Simulation summary

Compound, Case, Method, Remark, Result
interstitial H close to the interface of HfO2 on the Ga-terminated (001) surface of GaAs, "2.5 Å into the GaAs from interface 2, the lower cation-terminated (001) face of GaAs against HfO2, bonded to 1 As at charge +1, bonded to 1 Ga at charge -1", TASK, one site in one model; a metastable level in HSE06; its depth differs with its charge; the same calculation in HSE06 missed its lab check, energy of the 0/-1 transition level relative to the valence-band edge of GaAs 0.66 eV
As vacancy with added H near the interface of Al2O3 on GaAs(001) terminated by arsenic, "depth 0.7 Å in the GaAs, upper As-terminated (001) face against Al2O3, interface 1", HSE06, one site in one model; a metastable level; the glass itself may hold the carrier; its depth differs with its charge; this method missed its lab check, energy of the +2/+1 transition level relative to the valence-band edge of GaAs 0.62 eV
As-vacancy defect near the interface of pseudomorphically strained Al0.25Ga0.75As on GaAs(001), "3.5-Å depth into GaAs relative to interface 1, bonded to 4 Ga atoms", HSE06, one site in one model; a metastable level; the defect moves or rebonds away from this site; not converged with the cell's size; this method missed its lab check, energy of the -1/-2 transition level relative to the valence-band edge of GaAs 1.18 eV; distance below the GaAs CBM of the Fermi level at which charge states -1 and -2 have equal formation energy 0.06 eV; energy of the -1/-2 transition level relative to the valence-band edge of Al0.25Ga0.75As 1.32 eV; distance below the Al0.25Ga0.75As CBM of the Fermi level at which charge states -1 and -2 have equal formation energy 0.25 eV; energy of the -2/-3 transition level relative to the valence-band edge of GaAs 0.72 eV; distance below the GaAs CBM of the Fermi level at which charge states -2 and -3 have equal formation energy 0.53 eV